According to WC, Hf₂ZrCN₂ (space group #44) has a theoretical energy band gap of 0.00 eV.
At the LDA level, a B1 KI(0 0 1) slab (10.5 Å film) (remark: doubtful: it includes the strain energy of another functional's geometry) shows a surface formation energy of 0.15 J m⁻². Experimentally, the (001) surface of KI (Fm-3m) has a surface energy of 0.139 J/m² ((001) face, extrapolated to 0 K, cleavage or contact angle).
According to r²SCAN, Co₂AgCu (space group #8) has an electronic density of states near the Fermi level (within about 0.2 eV) of 0.637 states/eV per atom, an average electron speed at the Fermi level of 3.649 10⁵ m/s, a spin polarization near EF of -57.90 % and a highest spin moment of any atom of 1.940 μB.
According to PBEsol, a GaNbO₄(1 0 0) slab (space group #12) (17.9 Å film) has a theoretical lowest direct band-gap energy E_dir of 3.469 eV.
According to PBE+D3(BJ), InGaSSe (space group #160) has a unit-cell edge length a of 3.820 Å, a c-axis lattice parameter of 24.00 Å, a crystallographic density Dx of 4.857 g/cm3, a mean nearest-neighbour distance of 2.507 Å and an average layer spacing d_avg of 7.999 Å.
At the PBEsol level, neutral gallium on the indium site (Ga_In) (site 1 of 4) in In₄YGaAl₆N₁₂ (space group #1) (24-atom cell) shows an average outward displacement of the defect's nearest neighbors of -0.147 Å and a maximum displacement of a host atom from its unrelaxed position of 0.156 Å.
At the PBE+D3(BJ) level, SrH4O3 (space group Pmc21) shows an average volume per atom of 9.3 Å³/atom.
At the Stillinger-Weber (force field) level, CdHgS₂ (space group #160) shows an average volume per atom of 25.0 Å³/atom.